First-principles data

crystal  space group  theory  shear elastic modulus [GPa]  E [GPa]
orthorhombic Nb$_2$KO$_5$  Cmmm  DFT-r2SCAN  103  264
rhombohedral SiB$_{31}$P$_{32}$  R3m  r2SCAN+rVV10  145  338
Ru10Ir17  F-43m  DFT-PBEsol  245  603
half-Heusler TaFeSb  F-43m  DFT-r2SCAN  99  253
Bi2NiO4  P4/ncc  r2SCAN+U  35  90
orthorhombic RuSr$_5$O$_8$  Pbam  DFT-PBEsol  44  114
tetragonal Lu$_3$Si$_6$N$_{11}$  P4bm  DFT-r2SCAN  95  234
orthorhombic AlLi$_4$CsAs$_2$S  Ibam  r2SCAN+rVV10  27  64
rhombohedral V$_8$Al$_6$PdMgO$_{32}$  R3  r2SCAN+rVV10  43  104
rhombohedral Zr$_4$RbO$_2$N$_3$  R$\bar{3}$m  DFT-r2SCAN  99  251
tetragonal Zn$_3$Pt$_4$Ta  P4/mmm  DFT-r2SCAN  83  220
Heusler SnZrCo$_2$  Fm$\bar{3}$m  DFT-r2SCAN  87  222